DFT results

crystal & symmetry & functional & result \\
\hline
Y2CuSi3 & Fmmm & r2SCAN & Cu–Si nearest-neighbor distance 2.25 Å; Y–Si nearest-neighbor distance 3.06 Å \\
La2Cu2P3 & C2/m & r2SCAN & P–P nearest-neighbor distance 2.24 Å; Cu–P nearest-neighbor distance 2.36 Å; La–P nearest-neighbor distance 2.91 Å \\
Ti3Ni3PdAs4 & Pm & r2SCAN & Ni–As nearest-neighbor distance 2.31 Å; Pd–As nearest-neighbor distance 2.45 Å; Ti–As nearest-neighbor distance 2.51 Å \\
ScPtAl4Ge2 & R-3m & r2SCAN & Pt–Al nearest-neighbor distance 2.51 Å; Al–Ge nearest-neighbor distance 2.57 Å; Sc–Ge nearest-neighbor distance 2.84 Å \\
Li2RhAl & F-43m & r2SCAN & Li–Al nearest-neighbor distance 2.58 Å; Li–Li nearest-neighbor distance 2.58 Å; Li–Rh nearest-neighbor distance 2.58 Å \\
InBS2 & R-3m & r2SCAN & B–S nearest-neighbor distance 1.90 Å; In–S nearest-neighbor distance 2.96 Å \\
C12H15Br3 & P-1 & r2SCAN+rVV10 & C–H nearest-neighbor distance 1.08 Å; C–C nearest-neighbor distance 1.40 Å; C–Br nearest-neighbor distance 2.00 Å \\
weberite-type Na2NiCrF7 & - & r2SCAN+U & Cr–F nearest-neighbor distance 1.91 Å; Ni–F nearest-neighbor distance 1.96 Å; Na–F nearest-neighbor distance 2.21 Å \\
Hg3BrF & Imm2 & r2SCAN+rVV10 & Hg–F nearest-neighbor distance 2.38 Å; Hg–Hg nearest-neighbor distance 2.62 Å; Hg–Br nearest-neighbor distance 2.93 Å \\
CuPdSbS3 & P2_12_12_1 & r2SCAN & Cu–S nearest-neighbor distance 2.27 Å; Pd–S nearest-neighbor distance 2.33 Å; Sb–S nearest-neighbor distance 2.52 Å \\
Cs3UCl7 & Cm & r2SCAN+U & U–Cl nearest-neighbor distance 2.66 Å; Cs–Cl nearest-neighbor distance 3.36 Å \\
LaTa4O12 & Im-3m & r2SCAN & Ta–O nearest-neighbor distance 1.97 Å; La–O nearest-neighbor distance 2.68 Å \\
Pa2N3F & C2/m & r2SCAN & Pa–N nearest-neighbor distance 2.21 Å; Pa–F nearest-neighbor distance 2.46 Å \\
Ni2RhTe4 & P-1 & r2SCAN & Ni–Te nearest-neighbor distance 2.51 Å; Rh–Te nearest-neighbor distance 2.66 Å \\
SiBr3 & C2/m & r2SCAN+rVV10 & Si–Br nearest-neighbor distance 2.20 Å \\
CuInTi4Se8 & R3m & r2SCAN & Cu–Se nearest-neighbor distance 2.37 Å; Ti–Se nearest-neighbor distance 2.51 Å; In–Se nearest-neighbor distance 2.56 Å \\